o-Hf0.5Zr0.5O2(100) on a-SiO2, Zr atom (bonded to 6 O at 2.03 to 2.49 Å and 1 N at 2.06 Å; bonded to the added N; 1.4 Å into the orthorhombic Hf0.5Zr0.5O2 from the interface) at an O vacancy with added N (charge -1; 0.3 Å into the orthorhombic Hf0.5Zr0.5O2 from the interface) in a stack
functional: r²SCAN ΔSCF on HSE06 geometries
remark: atoms' shifts narrowly missed their lab check; one small model of the interface; the alloy is an ordered stand-in
core-level Zr 3d binding-energy shift (relative to the same atom without the defect): -0.87 eV

interstitial H in the Al2O3/Si(001) interface region, 1.0 Å into the a-Al2O3 layer from interface 2 with the lower (001) face of Si, bonds to 1 O when charged +1, to 1 Si when charged -1
functional: TASK
remark: one site in one model; shallow levels aren't counted; its depth differs with its charge
stable charge with the Fermi level at the VBM of Si: 1 e
stable charge with the Fermi level at the CBM of Si: -1 e

an extra Ti atom in amorphous Al2O3, charge +4, mean over cells' lowest sites
functional: r2SCAN
remark: a learned potential made the glass
Bader charge of Ti: 2.31 e
net spin moment: 0.0 μB

the reactant complex of the gas-phase abstraction Ir(EtCp)(CO)2 + H → Ir(cyclo[C(CH2CH2)CHCHCHCH])(CO)2 + H2, doublet
functional: ωB97X-D3(BJ)
C-H distance (bond that the reaction breaks): 1.10 Å
C-H Mayer bond order (bond that the reaction breaks): 0.97
H-H distance (bond that the reaction forms): 3.57 Å
H-H Mayer bond order (bond that the reaction forms): 0.00

monoclinic ZrO2 [P21/c], Al on Zr's site next to Ta on Zr's site, charge +1, spin 1/2, about C1 symmetry, nucleus: Ta with 7 O at 1.95 to 2.26 Å, part of the defect, 4.04 Å from the atom with the most spin
functional: HSE06
remark: transition-metal guests' couplings missed their lab check; a lower, rearranged state exists; the isotropic part lacks core polarization; in a test radical the isotropic part was over 25% off the all-electron value
axial ¹⁸¹Ta hyperfine coupling b (A∥ = a + 2b): 0.26 MHz

α-Al2O3(0001) bearing 15.3 bridging OH per nm² (hydroxylated), reaction O-H* + (O)2GaEt* → (O)3Ga* + C2H6 (later ligand exchange; following O-H* + GaEt3 → O-GaEt2* + C2H6 and then O-H* + O-GaEt2* → (O)2GaEt* + C2H6; the grafted Ga is bonded to two O and one OH of the surface), 1.37 nm² supercell
functional: rev-vdW-DF2//r²SCAN+rVV10
remark: not checked against measurements
reaction energy (to the separated products): 0.45 eV
reaction energy (to the adsorbed products, before desorption): 0.31 eV
desorption energy of the gaseous product: 0.14 eV

AlCp(N(CH3)2)2(ad) → Al(N(CH3)2)2(ad) + Cp(ad) on RuAl(110) (Al/Ru-terminated)
functional: rev-vdW-DF2
remark: this method missed its lab check
energy of the transition state relative to the gas-phase reactant: -3.37 eV

monoclinic hafnium oxide, C substituting for O neighboring W substituting for Hf, energetically preferred configuration in each charge state
functional: r2SCAN
remark: the supercell may bias an open shell's anisotropy; not checked against measurements
lowest principal value of the elastic dipole (positive if it expands the crystal) (charge -1, Fermi level at the valence band top): -3.8 eV
middle principal value of the elastic dipole (positive if it expands the crystal) (charge -1, Fermi level at the valence band top): 5.7 eV
highest principal value of the elastic dipole (positive if it expands the crystal) (charge -1, Fermi level at the valence band top): 8.7 eV